DFT results

1. Al(acac)(CH3)2 adsorbed on Al/Co-terminated CoAl(110), acac: acetylacetonate: rev-vdW-DF2 shortest bond from adsorbate Al to surface Co 2.44 Å, shortest bond from adsorbate Al to surface Al 2.70 Å, shortest bond from adsorbate C to surface Co 2.03 Å, shortest bond from adsorbate C to surface Al 2.38 Å, shortest bond from adsorbate H to surface Co 1.63 Å, shortest bond from adsorbate O to surface Al 1.89 Å